First-principles data

reaction CoCp(CO)2* → Co(CO)2* + (Cp)* on Si-terminated CoSi2(111) by rev-vdW-DF2 (remark: this method puts whole depositions too far uphill) -> reaction energy (each species adsorbed separately) -0.91 eV
bare Mo(110) surface, reaction Ru(chd)(CO)3 → Ru(CO)3* + chd* (Ru(chd)(CO)3 = tricarbonyl(1,3-cyclohexadiene)ruthenium), simulation cell cross-section 1.12 nm² by rev-vdW-DF2//r2SCAN+rVV10 (remark: not checked against measurements) -> reaction energy (from the separated reactants to the adsorbed products, with the surface annealed) -5.50 eV
reaction ZrI2* + H* → ZrI* + HI* on Si-terminated ZrSi2(021) (axes c < a < b) by rev-vdW-DF2 (remark: this method puts whole depositions too far uphill) -> reaction energy (each species adsorbed separately) 2.03 eV
CH$_3$C(C)C* dissociation into CH$_3$CC* and C* on Ru(0001) by rev-vdW-DF2 (remark: not checked against measurements) -> reaction energy (each species adsorbed separately) -0.26 eV
the reaction AlH2(Me-amd)* → AlH2* + Me-amd* on Rh(111), Me-amd: N,N'-dimethylacetamidinate by optB88-vdW//rev-vdW-DF2 (remark: this method puts whole depositions too far uphill; a bond is so stretched that an adsorbate may be little more than its pieces) -> reaction energy (each species adsorbed separately) 0.60 eV
loss of one H atom from adsorbed CH$_3$CH(CH$_3$)OH to the Ni(111) surface, leaving CH$_3$C(CH$_3$)OH* and H* by rev-vdW-DF2 (remark: not checked against measurements) -> reaction energy (each species adsorbed separately) 0.13 eV
Si(100) (2×1) reconstructed surface with every dimer atom capped by one H, reaction Hf(NEtMe)4 → Hf(NEtMe)3* + NEtMe* (opening one of the surface's Si-Si bonds; Hf(NEtMe)4 = tetrakis(ethylmethylamido)hafnium), simulation cell cross-section 1.18 nm² by HSE06-D3(BJ)//r2SCAN+rVV10 (remark: not checked against measurements) -> reaction energy (from the separated reactants to the adsorbed products, with the surface annealed) -0.50 eV
a-HfO$_2$ slab with 6.7 surface OH per nm², reaction O-[C6H11]* + MoCl5 → O-MoCl4* + [C6H11]Cl at a full inhibitor layer of 3-hexyne (bound by hexyne + H* → C6H11*; 2.5 per nm²), simulation cell cross-section 1.19 nm² by HSE06-D3(BJ)//r2SCAN+rVV10 (remark: not checked against measurements; one patch of a glass that a learned potential made; the separated products may be too high) -> reaction energy (from the separated reactants to the separated products) -0.68 eV
Al(C$_2$H$_5$)* → Al* + C$_2$H$_5$* on the Al/Ir-terminated IrAl(110) surface by optB88-vdW//rev-vdW-DF2 (remark: this method puts whole depositions too far uphill) -> reaction energy (each species adsorbed separately) 0.75 eV
loss of one I atom from adsorbed AlCl2I to the surface, forming AlCl2* and I*, on Al-terminated Al3Ti(110) by RPBE//rev-vdW-DF2 (remark: this method puts whole depositions too far uphill) -> reaction energy (each species adsorbed separately) -0.04 eV
decomposition of surface-bound SiH$_2$CH$_3$ to SiHCH$_3$* and H* on Ru/Si-terminated CsCl-type RuSi (110) by optB88-vdW//rev-vdW-DF2 (remark: not checked against measurements) -> reaction energy (each species adsorbed separately) 0.32 eV
α-cristobalite SiO$_2$(101) with 4.9 Q3 silanols (single Si-OH) per nm², reaction O-Hf(NEtMe)3* + NH3 → O-Hf(NH2)(NEtMe)2* + HNEtMe (co-reactant's ligand exchange; following O-H* + Hf(NEtMe)4 → O-Hf(NEtMe)3* + HNEtMe; the grafted Hf is bonded to one O and one OH of the surface), periodic surface cell, 1.63 nm² by RPBE//r2SCAN+rVV10 (remark: not checked against measurements; other bonds change too) -> reaction energy (from the separated reactants to the separated products) -1.96 eV, reaction energy (from the separated reactants to the adsorbed products, before desorption) 0.13 eV